ordered W$_{0.5}$Mo$_{0.5}$GeSi [Cm] | HSE06 (remark: doubtful: it includes the strain energy of another functional's geometry) | formation energy: -0.25 eV/atom
HfMnAu$_4$ [C2/m] | LDA (remark: doubtful: it includes the strain energy of another functional's geometry) | formation energy: -0.25 eV/atom
Sc$_2$AgC [R$\bar{3}$m] | r2SCAN | formation energy: -0.48 eV/atom
WNb$_2$Rh$_3$ [P4/mmm] | PBEsol | formation energy: -0.35 eV/atom
BaAu$_2$BP [I4mm] | r2SCAN | formation energy: -0.36 eV/atom
Li$_2$MgBr$_4$ [Cmmm] | r2SCAN | formation energy: -1.83 eV/atom
Li2BiAsO6 [C2] | r2SCAN | formation energy: -1.49 eV/atom
Pb$_2$AsI [R3m] | MACE-MPA-0 (machine-learned potential) | formation energy: -0.34 eV/atom
Nb$_6$PdPt [Pm$\bar{3}$] | PBEsol | formation energy: -0.30 eV/atom
RbNS$_3$ [R3m] | PET-MAD-S 1.6 (machine-learned potential) | formation energy: -0.11 eV/atom
Zr$_3$S$_2$Se$_4$ [P3m1] | revTPSS (remark: doubtful: it includes the strain energy of another functional's geometry) | formation energy: -1.47 eV/atom
Al$_2$B$_3$P$_5$ [Imm2] | PBEsol | formation energy: -0.31 eV/atom
Sr2AuP [Fm-3m] | r2SCAN | formation energy: -1.04 eV/atom
Mg$_7$Se$_2$Te$_5$ [R3m] | HSE06 | formation energy: -1.13 eV/atom
CaRuPtSi$_2$ [I$\bar{4}$m2] | PBEsol | formation energy: -0.91 eV/atom
alpha-ZrSi [Pnma] | PET-OMat-S (machine-learned potential) | formation energy: -0.94 eV/atom [measured: formation enthalpy = -37 kcal/mol (FeB type, 298 K)]
PtNi$_7$ [Fm$\bar{3}$m] | AM05 | formation energy: -0.02 eV/atom
TlIn$_4$Br$_3$I$_2$ [C2/m] | r2SCAN | formation energy: -0.78 eV/atom
TiNbZn6 [P4/mmm] | HSE06 | formation energy: -0.16 eV/atom
ScVF$_6$ [Fm$\bar{3}$m] | PBEsol | formation energy: -3.39 eV/atom
Ba$_2$CN$_2$Br$_2$ [C2/m] | r2SCAN | formation energy: -1.73 eV/atom
Li4Mg2Cd2BiSb3 [Fmm2] | PBEsol | formation energy: -0.43 eV/atom
ZnSbSe [Pmn2$_1$] | HSE06 (remark: doubtful: it includes the strain energy of another functional's geometry) | formation energy: -0.19 eV/atom
CsIn$_2$ [Imma] | r2SCAN | formation energy: -0.21 eV/atom
Al$_2$ZnGeO$_6$ [R3] | SevenNet-0 (machine-learned potential) | formation energy: -2.30 eV/atom
InSi$_2$HS [P3m1] | r²SCAN+rVV10 | formation energy: -0.26 eV/atom
Zn2HfO4 [C2/m] | MACE-MPA-0+D3(BJ) (machine-learned potential) | formation energy: -2.45 eV/atom
MnInAl$_2$ [I4/mmm] | HSE06 | formation energy: 0.05 eV/atom
NaBaAs [P$\bar{6}$m2] | r2SCAN (remark: doubtful: it includes the strain energy of another functional's geometry) | formation energy: -0.91 eV/atom
MgAu$_2$GeO$_4$ [I$\bar{4}$] | optB88-vdW (remark: doubtful: it includes the strain energy of another functional's geometry) | formation energy: -1.20 eV/atom
CdAg$_2$VS$_4$ [I$\bar{4}$] | WC (remark: doubtful: it includes the strain energy of another functional's geometry) | formation energy: -0.48 eV/atom
Pb$_2$BeS$_3$ [Immm] | PBEsol | formation energy: -0.43 eV/atom